Relaxed structures from a DFT study of these cases:
- RuO4 adsorbed on a full inhibitor layer of acetic acid (bound by AcOH → C2H3O2* + ½ H2; 5.6 per nm²) on bare TiN(100)
- the reaction [C2H2O2]H* + RuO4 → [C2H2O2]ORuO2(OH)* at a full inhibitor layer of acetic acid (bound by AcOH → C2H3O2* + ½ H2; 5.6 per nm²) on bare TiN(100)
- RuO4 adsorbed on a full inhibitor layer of acetic acid (bound by AcOH → C2H3O2* + ½ H2; 5.6 per nm²), less one molecule per cell, on bare TiN(100)
- the reaction RuO4 → RuO3* + O* at a full inhibitor layer of acetic acid (bound by AcOH → C2H3O2* + ½ H2; 5.6 per nm²), less one molecule per cell, on bare TiN(100)

They can include metastable forms and reference structures, such as a clean host or a free molecule. Learned potentials proposed many of the starting structures, and made any amorphous part.

A slab (C20H30N80O24RuTi80), relaxed in r2SCAN+rVV10 with the first 80 atoms held:
235
Lattice="13.3585 0 0 0 13.3585 0 0 0 25" pbc="T T F"
N 0 0 6
N 6.679 0 6
Ti 4.676 0.668 6
Ti 11.355 0.668 6
N 2.672 1.336 6
N 9.351 1.336 6
Ti 0.668 2.004 6
Ti 7.347 2.004 6
N 5.343 2.672 6
N 12.023 2.672 6
Ti 3.34 3.34 6
Ti 10.019 3.34 6
N 1.336 4.008 6
N 8.015 4.008 6
Ti 6.011 4.676 6
Ti 12.691 4.676 6
N 4.008 5.343 6
N 10.687 5.343 6
Ti 2.004 6.011 6
Ti 8.683 6.011 6
N 0 6.679 6
N 6.679 6.679 6
Ti 4.676 7.347 6
Ti 11.355 7.347 6
N 2.672 8.015 6
N 9.351 8.015 6
Ti 0.668 8.683 6
Ti 7.347 8.683 6
N 5.343 9.351 6
N 12.023 9.351 6
Ti 3.34 10.019 6
Ti 10.019 10.019 6
N 1.336 10.687 6
N 8.015 10.687 6
Ti 6.011 11.355 6
Ti 12.691 11.355 6
N 4.008 12.023 6
N 10.687 12.023 6
Ti 2.004 12.691 6
Ti 8.683 12.691 6
Ti 0 0 8.112
Ti 6.679 0 8.112
N 4.676 0.668 8.112
N 11.355 0.668 8.112
Ti 2.672 1.336 8.112
Ti 9.351 1.336 8.112
N 0.668 2.004 8.112
N 7.347 2.004 8.112
Ti 5.343 2.672 8.112
Ti 12.023 2.672 8.112
N 3.34 3.34 8.112
N 10.019 3.34 8.112
Ti 1.336 4.008 8.112
Ti 8.015 4.008 8.112
N 6.011 4.676 8.112
N 12.691 4.676 8.112
Ti 4.008 5.343 8.112
Ti 10.687 5.343 8.112
N 2.004 6.011 8.112
N 8.683 6.011 8.112
Ti 0 6.679 8.112
Ti 6.679 6.679 8.112
N 4.676 7.347 8.112
N 11.355 7.347 8.112
Ti 2.672 8.015 8.112
Ti 9.351 8.015 8.112
N 0.668 8.683 8.112
N 7.347 8.683 8.112
Ti 5.343 9.351 8.112
Ti 12.023 9.351 8.112
N 3.34 10.019 8.112
N 10.019 10.019 8.112
Ti 1.336 10.687 8.112
Ti 8.015 10.687 8.112
N 6.011 11.355 8.112
N 12.691 11.355 8.112
Ti 4.008 12.023 8.112
Ti 10.687 12.023 8.112
N 2.004 12.691 8.112
N 8.683 12.691 8.112
Ti 4.678 0.673 10.222
Ti 11.354 0.662 10.227
Ti 0.661 2.008 10.224
Ti 7.358 1.994 10.221
Ti 3.34 3.347 10.221
Ti 10.023 3.34 10.228
Ti 6.012 4.676 10.208
Ti 12.69 4.675 10.239
Ti 2 6.012 10.229
Ti 8.684 6.005 10.221
Ti 11.362 7.344 10.225
Ti 4.664 7.357 10.221
Ti 0.669 8.689 10.226
Ti 7.346 8.678 10.223
Ti 3.339 10.024 10.231
Ti 10.011 10.011 10.22
Ti 6.012 11.354 10.218
Ti 12.691 11.354 10.218
Ti 2.011 12.698 10.22
Ti 8.682 12.684 10.232
N 0.002 0 10.255
N 2.671 1.344 10.255
N 9.356 1.331 10.261
N 5.348 2.672 10.251
N 12.02 2.671 10.264
N 1.334 4.008 10.262
N 8.016 4.002 10.253
N 4.007 5.349 10.254
N 10.689 5.343 10.262
N 0.002 6.68 10.263
N 6.675 6.68 10.252
N 2.666 8.02 10.265
N 9.352 8.007 10.256
N 5.342 9.353 10.258
N 12.021 9.35 10.256
N 1.339 10.693 10.26
N 8.013 10.683 10.258
N 4.009 12.026 10.257
N 10.683 12.017 10.258
N 6.681 13.356 10.257
N 6.011 4.676 12.235
N 6.011 11.355 12.242
N 12.69 11.355 12.244
N 11.367 0.631 12.291
N 4.668 0.706 12.282
N 0.645 1.993 12.289
N 7.366 1.972 12.284
N 3.372 3.359 12.29
N 10.006 3.361 12.295
N 2.017 5.988 12.288
N 8.652 5.992 12.293
N 4.657 7.379 12.282
N 11.379 7.359 12.289
N 7.356 8.645 12.284
N 0.655 8.72 12.294
N 9.988 9.995 12.282
N 2.035 12.717 12.278
Ti 9.361 1.319 12.38
Ti 2.68 1.358 12.369
Ti 5.354 2.68 12.359
Ti 12.014 2.673 12.386
Ti 1.337 4.001 12.384
Ti 8.012 4.003 12.362
N 12.69 4.674 12.367
Ti 10.684 5.346 12.383
Ti 4.012 5.351 12.367
Ti 0.005 6.679 12.387
Ti 6.671 6.672 12.364
Ti 2.66 8.035 12.396
Ti 9.343 7.992 12.371
Ti 5.337 9.355 12.378
Ti 12.023 9.357 12.37
N 3.34 10.03 12.364
Ti 1.34 10.706 12.386
Ti 8.009 10.67 12.378
Ti 4.014 12.039 12.376
Ti 10.68 12.003 12.377
N 8.682 12.678 12.364
Ti 6.686 13.353 12.376
Ti 13.356 13.354 12.368
O 9.7 1.459 14.388
O 2.557 1.683 14.379
O 11.707 2.464 14.379
O 5.694 2.808 14.374
O 1.538 3.684 14.38
O 7.706 3.803 14.364
O 4.329 5.536 14.368
O 10.517 5.679 14.38
O 6.335 6.539 14.366
O 0.325 6.839 14.368
O 9.501 7.682 14.384
O 2.332 7.837 14.378
O 5.687 9.481 14.368
O 11.833 9.652 14.37
O 7.708 10.452 14.376
O 1.215 11.075 14.373
O 10.827 11.656 14.379
O 4.311 12.264 14.368
O 0.2 13.073 14.362
O 6.335 13.227 14.371
C 6.745 3.221 14.947
C 10.732 1.909 14.966
C 2.083 2.702 14.965
C 5.304 6.096 14.955
C 10.043 6.695 14.967
C 1.34 7.309 14.968
C 6.727 9.899 14.959
C 11.274 10.625 14.961
C 0.801 12.123 14.954
C 5.29 12.813 14.957
C 6.884 2.968 16.417
C 5.225 6.269 16.437
C 6.814 9.701 16.438
C 11.107 10.527 16.445
C 1.061 12.254 16.415
C 5.189 13.004 16.434
C 10.84 1.748 16.451
H 7.351 1.984 16.518
C 2.212 2.776 16.455
C 10.177 6.749 16.457
C 1.348 7.266 16.455
H 2.13 12.445 16.544
H 4.62 0.565 16.602
H 11.579 0.965 16.639
H 4.803 7.259 16.64
H 7.304 8.735 16.598
H 10.194 9.952 16.625
H 3.126 3.335 16.673
H 11.15 7.196 16.679
H 0.683 6.485 16.817
H 2.36 7.14 16.833
H 0.995 8.233 16.827
H 0.495 13.078 16.843
H 9.89 1.455 16.887
H 2.298 1.783 16.891
H 11.214 2.668 16.899
H 5.913 2.934 16.905
H 1.374 3.323 16.883
H 7.535 3.708 16.878
H 4.566 5.527 16.883
H 10.162 5.747 16.879
H 6.217 6.232 16.884
H 9.403 7.375 16.898
H 5.824 9.654 16.891
H 11.941 9.992 16.898
H 7.429 10.474 16.894
H 0.852 11.319 16.936
H 10.985 11.512 16.888
H 4.639 12.191 16.905
H 6.174 13.12 16.88
O 3.824 8.784 18.129
O 1.21 9.69 18.532
O 3.342 11.486 18.635
Ru 2.847 9.889 19.007
O 3.007 9.599 20.674

A slab (C20H30N80O24RuTi80, net moment 0.7 μB), relaxed in r2SCAN+rVV10 with the first 80 atoms held:
235
Lattice="13.3585 0 0 0 13.3585 0 0 0 25" pbc="T T F"
N 0 0 6
N 6.679 0 6
Ti 4.676 0.668 6
Ti 11.355 0.668 6
N 2.672 1.336 6
N 9.351 1.336 6
Ti 0.668 2.004 6
Ti 7.347 2.004 6
N 5.343 2.672 6
N 12.023 2.672 6
Ti 3.34 3.34 6
Ti 10.019 3.34 6
N 1.336 4.008 6
N 8.015 4.008 6
Ti 6.011 4.676 6
Ti 12.691 4.676 6
N 4.008 5.343 6
N 10.687 5.343 6
Ti 2.004 6.011 6
Ti 8.683 6.011 6
N 0 6.679 6
N 6.679 6.679 6
Ti 4.676 7.347 6
Ti 11.355 7.347 6
N 2.672 8.015 6
N 9.351 8.015 6
Ti 0.668 8.683 6
Ti 7.347 8.683 6
N 5.343 9.351 6
N 12.023 9.351 6
Ti 3.34 10.019 6
Ti 10.019 10.019 6
N 1.336 10.687 6
N 8.015 10.687 6
Ti 6.011 11.355 6
Ti 12.691 11.355 6
N 4.008 12.023 6
N 10.687 12.023 6
Ti 2.004 12.691 6
Ti 8.683 12.691 6
Ti 0 0 8.112
Ti 6.679 0 8.112
N 4.676 0.668 8.112
N 11.355 0.668 8.112
Ti 2.672 1.336 8.112
Ti 9.351 1.336 8.112
N 0.668 2.004 8.112
N 7.347 2.004 8.112
Ti 5.343 2.672 8.112
Ti 12.023 2.672 8.112
N 3.34 3.34 8.112
N 10.019 3.34 8.112
Ti 1.336 4.008 8.112
Ti 8.015 4.008 8.112
N 6.011 4.676 8.112
N 12.691 4.676 8.112
Ti 4.008 5.343 8.112
Ti 10.687 5.343 8.112
N 2.004 6.011 8.112
N 8.683 6.011 8.112
Ti 0 6.679 8.112
Ti 6.679 6.679 8.112
N 4.676 7.347 8.112
N 11.355 7.347 8.112
Ti 2.672 8.015 8.112
Ti 9.351 8.015 8.112
N 0.668 8.683 8.112
N 7.347 8.683 8.112
Ti 5.343 9.351 8.112
Ti 12.023 9.351 8.112
N 3.34 10.019 8.112
N 10.019 10.019 8.112
Ti 1.336 10.687 8.112
Ti 8.015 10.687 8.112
N 6.011 11.355 8.112
N 12.691 11.355 8.112
Ti 4.008 12.023 8.112
Ti 10.687 12.023 8.112
N 2.004 12.691 8.112
N 8.683 12.691 8.112
Ti 4.678 0.673 10.222
Ti 11.354 0.663 10.227
Ti 0.661 2.007 10.224
Ti 7.358 1.993 10.222
Ti 3.34 3.347 10.221
Ti 10.022 3.339 10.228
Ti 6.011 4.676 10.208
Ti 12.69 4.674 10.239
Ti 2 6.012 10.228
Ti 8.682 6.005 10.222
Ti 11.362 7.343 10.224
Ti 4.664 7.358 10.223
Ti 0.67 8.689 10.227
Ti 7.346 8.677 10.223
Ti 3.34 10.023 10.231
Ti 10.012 10.01 10.219
Ti 6.011 11.355 10.219
Ti 12.691 11.355 10.218
Ti 2.011 12.698 10.22
Ti 8.683 12.686 10.231
N 0.002 0 10.255
N 2.671 1.344 10.255
N 9.356 1.331 10.261
N 5.348 2.672 10.25
N 12.02 2.671 10.263
N 1.334 4.008 10.262
N 8.016 4.002 10.253
N 4.006 5.349 10.254
N 10.688 5.343 10.261
N 0.002 6.679 10.262
N 6.674 6.679 10.252
N 2.667 8.02 10.265
N 9.351 8.007 10.255
N 5.342 9.353 10.26
N 12.021 9.351 10.255
N 1.339 10.692 10.26
N 8.014 10.684 10.255
N 4.009 12.026 10.257
N 10.684 12.017 10.257
N 6.681 13.356 10.258
N 6.011 4.676 12.234
N 6.011 11.355 12.242
N 12.69 11.355 12.243
N 11.368 0.632 12.293
N 4.668 0.707 12.281
N 0.644 1.992 12.29
N 7.364 1.972 12.285
N 3.372 3.36 12.29
N 10.005 3.361 12.294
N 2.015 5.988 12.287
N 8.651 5.992 12.295
N 4.656 7.38 12.283
N 11.378 7.359 12.287
N 7.357 8.645 12.281
N 0.655 8.72 12.292
N 9.99 9.994 12.279
N 2.035 12.716 12.278
Ti 9.359 1.318 12.382
Ti 2.679 1.359 12.369
Ti 5.354 2.679 12.359
Ti 12.015 2.671 12.384
Ti 1.335 4.002 12.383
Ti 8.012 4.002 12.363
N 12.69 4.674 12.367
Ti 4.011 5.347 12.367
Ti 10.684 5.346 12.38
Ti 0.003 6.678 12.384
Ti 6.67 6.669 12.367
Ti 2.661 8.033 12.396
Ti 9.342 7.992 12.37
Ti 5.34 9.357 12.383
Ti 12.022 9.358 12.367
N 3.341 10.029 12.362
Ti 1.341 10.704 12.384
Ti 8.015 10.674 12.371
Ti 4.011 12.039 12.378
Ti 10.682 12.005 12.374
N 8.682 12.679 12.362
Ti 0 13.354 12.37
Ti 6.684 13.353 12.38
O 9.689 1.48 14.383
O 2.558 1.686 14.379
O 11.698 2.481 14.381
O 5.685 2.819 14.37
O 1.538 3.686 14.379
O 7.698 3.813 14.366
O 4.314 5.556 14.366
O 10.518 5.677 14.378
O 6.32 6.557 14.369
O 0.305 6.857 14.367
O 9.504 7.681 14.385
O 2.321 7.839 14.379
O 5.72 9.482 14.37
O 11.828 9.651 14.369
O 7.736 10.461 14.362
O 1.203 11.062 14.366
O 10.821 11.656 14.376
O 4.3 12.267 14.36
O 0.206 13.068 14.363
O 6.328 13.22 14.378
C 5.257 6.175 14.947
C 10.698 1.974 14.968
C 2.089 2.708 14.964
C 6.723 3.255 14.95
C 10.051 6.696 14.966
C 1.312 7.347 14.967
C 6.763 9.898 14.952
C 11.262 10.622 14.957
C 0.79 12.106 14.952
C 5.281 12.801 14.958
C 6.825 3.07 16.433
C 5.085 6.514 16.391
H 4.639 7.515 16.43
C 6.88 9.691 16.427
C 11.076 10.52 16.439
C 1.025 12.218 16.421
C 5.176 12.956 16.441
C 10.69 1.976 16.465
C 2.231 2.786 16.452
C 10.199 6.758 16.454
C 1.28 7.368 16.458
H 4.542 0.468 16.633
H 7.375 2.139 16.6
H 7.414 8.747 16.574
H 10.143 9.972 16.604
H 2.09 12.428 16.558
H 3.189 3.271 16.66
H 11.137 7.279 16.665
O 3.503 9.952 16.738
H 10.262 1.045 16.836
H 10.046 2.795 16.796
H 0.588 6.619 16.835
H 0.944 8.358 16.779
H 2.245 1.793 16.895
H 11.691 2.134 16.858
H 5.842 2.973 16.887
H 1.442 3.4 16.881
H 7.389 3.884 16.884
H 4.405 5.823 16.884
H 10.263 5.758 16.877
H 6.042 6.556 16.906
H 2.277 7.226 16.869
H 9.387 7.325 16.905
H 5.897 9.61 16.883
H 11.887 9.959 16.898
H 7.466 10.489 16.88
H 0.834 11.27 16.923
H 10.978 11.506 16.887
H 4.688 12.086 16.879
H 0.433 13.021 16.852
H 6.152 13.127 16.889
Ru 3.234 9.814 18.429
O 1.547 9.804 18.738
O 3.937 8.346 18.956
O 3.963 11.167 19.18

A slab (C20H30N80O24RuTi80), relaxed in r2SCAN+rVV10 with the first 80 atoms held:
235
Lattice="13.3585 0 0 0 13.3585 0 0 0 25" pbc="T T F"
N 0 0 6
N 6.679 0 6
Ti 4.676 0.668 6
Ti 11.355 0.668 6
N 2.672 1.336 6
N 9.351 1.336 6
Ti 0.668 2.004 6
Ti 7.347 2.004 6
N 5.343 2.672 6
N 12.023 2.672 6
Ti 3.34 3.34 6
Ti 10.019 3.34 6
N 1.336 4.008 6
N 8.015 4.008 6
Ti 6.011 4.676 6
Ti 12.691 4.676 6
N 4.008 5.343 6
N 10.687 5.343 6
Ti 2.004 6.011 6
Ti 8.683 6.011 6
N 0 6.679 6
N 6.679 6.679 6
Ti 4.676 7.347 6
Ti 11.355 7.347 6
N 2.672 8.015 6
N 9.351 8.015 6
Ti 0.668 8.683 6
Ti 7.347 8.683 6
N 5.343 9.351 6
N 12.023 9.351 6
Ti 3.34 10.019 6
Ti 10.019 10.019 6
N 1.336 10.687 6
N 8.015 10.687 6
Ti 6.011 11.355 6
Ti 12.691 11.355 6
N 4.008 12.023 6
N 10.687 12.023 6
Ti 2.004 12.691 6
Ti 8.683 12.691 6
Ti 0 0 8.112
Ti 6.679 0 8.112
N 4.676 0.668 8.112
N 11.355 0.668 8.112
Ti 2.672 1.336 8.112
Ti 9.351 1.336 8.112
N 0.668 2.004 8.112
N 7.347 2.004 8.112
Ti 5.343 2.672 8.112
Ti 12.023 2.672 8.112
N 3.34 3.34 8.112
N 10.019 3.34 8.112
Ti 1.336 4.008 8.112
Ti 8.015 4.008 8.112
N 6.011 4.676 8.112
N 12.691 4.676 8.112
Ti 4.008 5.343 8.112
Ti 10.687 5.343 8.112
N 2.004 6.011 8.112
N 8.683 6.011 8.112
Ti 0 6.679 8.112
Ti 6.679 6.679 8.112
N 4.676 7.347 8.112
N 11.355 7.347 8.112
Ti 2.672 8.015 8.112
Ti 9.351 8.015 8.112
N 0.668 8.683 8.112
N 7.347 8.683 8.112
Ti 5.343 9.351 8.112
Ti 12.023 9.351 8.112
N 3.34 10.019 8.112
N 10.019 10.019 8.112
Ti 1.336 10.687 8.112
Ti 8.015 10.687 8.112
N 6.011 11.355 8.112
N 12.691 11.355 8.112
Ti 4.008 12.023 8.112
Ti 10.687 12.023 8.112
N 2.004 12.691 8.112
N 8.683 12.691 8.112
N 6.678 0.001 10.242
Ti 4.673 0.679 10.213
Ti 11.367 0.7 10.245
N 9.355 1.334 10.245
Ti 7.36 2.002 10.213
N 12.025 2.679 10.237
Ti 3.304 3.353 10.239
N 1.325 4.012 10.243
Ti 6.011 4.677 10.206
Ti 8.716 5.995 10.246
Ti 4.662 7.353 10.217
Ti 0.66 8.66 10.239
Ti 7.349 8.672 10.216
N 5.343 9.351 10.245
Ti 3.337 10.029 10.221
Ti 10.021 9.999 10.221
N 8.016 10.681 10.247
Ti 6.009 11.355 10.205
Ti 12.689 11.352 10.218
N 4.006 12.029 10.249
Ti 2.004 12.711 10.221
Ti 8.686 12.68 10.213
N 0.001 0.01 10.262
N 2.662 1.348 10.254
Ti 0.644 2.052 10.267
N 5.336 2.678 10.253
Ti 10.062 3.349 10.254
N 8.022 4.004 10.253
Ti 12.689 4.673 10.317
N 4.001 5.348 10.254
N 10.694 5.339 10.27
Ti 1.966 5.99 10.252
N 0.001 6.673 10.269
N 6.687 6.674 10.256
Ti 11.383 7.303 10.275
N 2.669 8.016 10.259
N 9.365 8.001 10.257
N 12.021 9.337 10.274
N 1.336 10.687 10.255
N 10.689 12.027 10.253
N 6.01 4.677 12.236
N 12.672 4.691 12.241
N 6.01 11.357 12.227
Ti 6.67 0 12.345
N 4.673 0.701 12.269
N 11.367 0.683 12.318
N 0.67 1.982 12.301
N 7.344 1.977 12.269
N 9.975 3.299 12.253
N 3.323 3.361 12.306
N 2.055 6.017 12.256
N 8.698 5.983 12.34
N 4.67 7.382 12.277
N 0.666 8.695 12.277
N 7.349 8.656 12.269
N 3.347 10.039 12.339
N 9.992 10.012 12.269
N 12.687 11.355 12.253
N 2.034 12.705 12.274
N 8.672 12.669 12.316
Ti 2.695 1.345 12.376
Ti 9.332 1.308 12.363
Ti 5.361 2.676 12.355
Ti 7.995 3.996 12.354
Ti 4.015 5.35 12.357
Ti 6.665 6.676 12.358
N 11.392 7.327 12.375
Ti 9.323 8.021 12.362
Ti 2.685 8.054 12.383
Ti 5.351 9.356 12.351
Ti 12.023 9.37 12.384
Ti 1.347 10.711 12.357
Ti 8.005 10.689 12.354
Ti 4.015 12.03 12.356
Ti 10.671 12.003 12.351
Ti -0.001 13.341 12.367
Ti 10.688 5.34 12.83
Ti 0.067 6.659 12.825
Ti 11.985 2.669 12.981
Ti 1.308 3.983 12.955
O 11.108 4.037 14.2
O 0.786 5.458 14.199
O 13.354 3.204 14.308
O 4.342 5.591 14.346
O 6.345 13.231 14.349
O 9.322 1.28 14.366
O 2.725 1.401 14.4
O 5.68 2.801 14.379
O 7.687 3.809 14.358
O 6.361 6.568 14.383
O 2.421 8.048 14.384
O 9.242 8.138 14.395
O 5.687 9.475 14.36
O 11.762 9.749 14.384
O 7.673 10.524 14.367
O 1.248 11.014 14.376
O 10.759 11.754 14.368
O 4.344 12.211 14.378
O 0.24 13.018 14.365
O 0.217 7.736 14.643
O 2.385 3.587 14.74
O 10.192 6.149 14.708
O 11.49 1.622 14.782
C 6.73 3.231 14.943
C 5.3 6.155 14.94
C 6.72 9.923 14.937
C 0.844 12.075 14.943
C 5.336 12.752 14.941
C 11.217 10.73 14.955
C 10.342 1.278 15.128
C 2.639 2.432 15.142
Ru 12.599 4.814 15.081
C 9.691 7.217 15.134
C 1.352 8.056 15.075
C 6.865 3.007 16.42
C 5.145 6.381 16.414
C 6.812 9.695 16.417
C 1.136 12.225 16.405
C 5.343 12.85 16.44
H 7.25 1.991 16.547
H 4.727 7.385 16.537
C 1.479 8.421 16.522
C 11.104 10.702 16.452
H 2.21 12.408 16.492
H 9.375 0.082 16.61
C 10.116 0.879 16.558
C 2.791 2.256 16.625
C 9.631 7.366 16.625
H 7.079 8.646 16.56
H 5.185 0.538 16.705
O 12.444 5.192 16.695
H 2.28 9.144 16.66
H 10.05 10.795 16.721
H 4.443 5.665 16.836
H 6.322 12.565 16.821
H 0.592 13.069 16.823
H 3.16 1.268 16.884
H 5.897 3.071 16.914
H 7.579 3.705 16.852
H 6.108 6.343 16.921
H 9.397 8.386 16.917
H 0.531 8.799 16.9
H 11.518 9.782 16.857
H 5.843 9.859 16.887
H 7.577 10.322 16.868
H 0.913 11.302 16.939
H 11.62 11.568 16.867
H 4.562 12.238 16.884
H 11.053 0.579 17.02
H 3.443 3.034 17.022
H 8.861 6.69 17.004
H 10.582 7.039 17.05
H 9.733 1.751 17.094
H 1.804 2.403 17.07
H 1.723 7.508 17.072

A slab (C20H30N80O24RuTi80), relaxed in r2SCAN+rVV10 with the first 80 atoms held:
235
Lattice="13.3585 0 0 0 13.3585 0 0 0 25" pbc="T T F"
N 0 0 6
N 6.679 0 6
Ti 4.676 0.668 6
Ti 11.355 0.668 6
N 2.672 1.336 6
N 9.351 1.336 6
Ti 0.668 2.004 6
Ti 7.347 2.004 6
N 5.343 2.672 6
N 12.023 2.672 6
Ti 3.34 3.34 6
Ti 10.019 3.34 6
N 1.336 4.008 6
N 8.015 4.008 6
Ti 6.011 4.676 6
Ti 12.691 4.676 6
N 4.008 5.343 6
N 10.687 5.343 6
Ti 2.004 6.011 6
Ti 8.683 6.011 6
N 0 6.679 6
N 6.679 6.679 6
Ti 4.676 7.347 6
Ti 11.355 7.347 6
N 2.672 8.015 6
N 9.351 8.015 6
Ti 0.668 8.683 6
Ti 7.347 8.683 6
N 5.343 9.351 6
N 12.023 9.351 6
Ti 3.34 10.019 6
Ti 10.019 10.019 6
N 1.336 10.687 6
N 8.015 10.687 6
Ti 6.011 11.355 6
Ti 12.691 11.355 6
N 4.008 12.023 6
N 10.687 12.023 6
Ti 2.004 12.691 6
Ti 8.683 12.691 6
Ti 0 0 8.112
Ti 6.679 0 8.112
N 4.676 0.668 8.112
N 11.355 0.668 8.112
Ti 2.672 1.336 8.112
Ti 9.351 1.336 8.112
N 0.668 2.004 8.112
N 7.347 2.004 8.112
Ti 5.343 2.672 8.112
Ti 12.023 2.672 8.112
N 3.34 3.34 8.112
N 10.019 3.34 8.112
Ti 1.336 4.008 8.112
Ti 8.015 4.008 8.112
N 6.011 4.676 8.112
N 12.691 4.676 8.112
Ti 4.008 5.343 8.112
Ti 10.687 5.343 8.112
N 2.004 6.011 8.112
N 8.683 6.011 8.112
Ti 0 6.679 8.112
Ti 6.679 6.679 8.112
N 4.676 7.347 8.112
N 11.355 7.347 8.112
Ti 2.672 8.015 8.112
Ti 9.351 8.015 8.112
N 0.668 8.683 8.112
N 7.347 8.683 8.112
Ti 5.343 9.351 8.112
Ti 12.023 9.351 8.112
N 3.34 10.019 8.112
N 10.019 10.019 8.112
Ti 1.336 10.687 8.112
Ti 8.015 10.687 8.112
N 6.011 11.355 8.112
N 12.691 11.355 8.112
Ti 4.008 12.023 8.112
Ti 10.687 12.023 8.112
N 2.004 12.691 8.112
N 8.683 12.691 8.112
Ti 4.677 0.672 10.221
Ti 11.354 0.664 10.227
Ti 0.66 2.008 10.225
Ti 7.358 1.995 10.223
N 5.348 2.672 10.249
Ti 3.34 3.345 10.219
Ti 10.022 3.339 10.23
Ti 6.012 4.676 10.208
Ti 12.691 4.675 10.241
Ti 2 6.012 10.227
Ti 8.681 6.003 10.224
Ti 11.363 7.344 10.227
Ti 4.667 7.357 10.221
Ti 0.669 8.689 10.227
Ti 7.345 8.676 10.223
Ti 3.341 10.023 10.232
Ti 10.012 10.011 10.219
Ti 6.012 11.353 10.217
Ti 12.69 11.355 10.217
Ti 2.01 12.699 10.219
Ti 8.683 12.686 10.232
N 0.002 0.001 10.255
N 2.671 1.344 10.254
N 9.356 1.331 10.261
N 12.02 2.672 10.264
N 1.334 4.008 10.261
N 8.016 4.002 10.257
N 4.007 5.349 10.252
N 10.688 5.343 10.26
N 0.003 6.68 10.263
N 6.675 6.679 10.253
N 2.667 8.02 10.261
N 9.351 8.006 10.256
N 5.342 9.353 10.259
N 12.021 9.351 10.255
N 1.339 10.692 10.256
N 8.014 10.683 10.255
N 4.009 12.025 10.254
N 10.684 12.018 10.256
N 6.681 13.356 10.257
N 6.011 4.675 12.234
N 6.011 11.355 12.242
N 12.691 11.355 12.245
N 11.368 0.633 12.295
N 4.667 0.704 12.281
N 0.644 1.993 12.294
N 7.364 1.971 12.283
N 3.371 3.358 12.287
N 10.005 3.362 12.297
N 2.017 5.991 12.291
N 8.652 5.991 12.302
N 4.658 7.379 12.285
N 11.38 7.362 12.288
N 7.356 8.644 12.287
N 0.655 8.719 12.296
N 9.989 9.996 12.278
N 2.034 12.716 12.28
Ti 9.361 1.318 12.384
Ti 2.679 1.357 12.367
Ti 5.349 2.68 12.358
Ti 12.016 2.67 12.389
Ti 1.335 4.001 12.379
Ti 8.008 4.003 12.373
N 12.693 4.674 12.366
Ti 10.684 5.344 12.37
Ti 4.008 5.351 12.362
Ti 0.011 6.684 12.381
Ti 6.667 6.67 12.371
Ti 2.666 8.036 12.382
Ti 9.336 7.991 12.364
Ti 5.343 9.356 12.382
Ti 12.021 9.36 12.369
N 3.342 10.03 12.363
Ti 1.34 10.702 12.37
Ti 8.015 10.675 12.373
Ti 4.01 12.037 12.365
Ti 10.681 12.007 12.373
N 8.681 12.679 12.364
Ti 0 13.352 12.366
Ti 6.681 13.352 12.372
O 9.686 1.485 14.387
O 2.563 1.688 14.384
O 11.69 2.496 14.383
O 5.687 2.784 14.36
O 1.552 3.695 14.382
O 7.702 3.767 14.384
O 4.327 5.508 14.363
O 10.579 5.708 14.378
O 6.336 6.506 14.366
O 0.335 6.852 14.393
O 9.547 7.711 14.397
O 2.347 7.849 14.377
O 5.712 9.486 14.38
O 11.835 9.666 14.372
O 7.732 10.459 14.358
O 1.224 11.056 14.375
O 10.819 11.665 14.371
O 4.295 12.247 14.366
O 0.214 13.06 14.373
O 6.323 13.208 14.384
C 6.761 3.125 14.943
C 10.217 6.788 14.934
C 0.815 12.106 14.95
C 10.683 2.004 14.974
C 2.11 2.72 14.964
C 5.327 6.012 14.956
C 1.366 7.31 14.969
C 6.765 9.895 14.955
C 11.28 10.645 14.96
C 5.283 12.773 14.957
H 11.614 7.64 16.208
H 7.502 1.755 16.316
C 10.731 6.997 16.346
C 6.946 2.697 16.361
C 2.288 2.81 16.449
H 8.954 5.394 16.409
C 5.332 6.028 16.449
C 6.907 9.678 16.424
C 11.149 10.573 16.447
C 1.101 12.249 16.413
C 5.186 12.901 16.448
C 10.656 2.071 16.469
C 1.463 7.176 16.457
H 2.084 12.724 16.489
H 3.316 3.137 16.633
H 7.547 8.802 16.564
H 4.572 0.422 16.66
H 11.083 6.039 16.741
H 2.14 6.342 16.662
H 10.336 9.879 16.682
H 5.986 2.509 16.837
H 10.148 2.996 16.76
H 4.511 5.439 16.85
H 6.291 5.667 16.824
H 5.241 7.062 16.79
H 10.093 1.234 16.877
H 2.157 1.833 16.911
H 11.668 2.098 16.866
H 7.535 3.422 16.919
H 1.603 3.538 16.879
H 0.495 6.96 16.901
H 1.907 8.073 16.887
H 5.949 9.484 16.897
H 12.056 10.159 16.887
H 7.414 10.524 16.886
H 1.16 11.276 16.895
H 10.922 11.551 16.864
H 4.683 12.03 16.866
H 0.366 12.89 16.894
H 6.165 13.04 16.897
O 9.856 7.671 17.219
O 8.669 5.197 17.314
Ru 8.827 6.684 18.497
O 7.277 7.372 18.639
O 9.842 6.362 19.809
